crystal, space group, method, density [g/cm³], mean distance to the nearest neighbour [Å], lattice constant a [Å], mean distance from the Ta site to its 6 nearest neighbours [Å], measured
δ-TaN, Fm-3m, LDA, 15.63, 2.180, 4.359, 2.180, "density 15.6 g/cm³ (δ, fcc), a = 4.385 Å (NaCl type, prepared at high pressure)"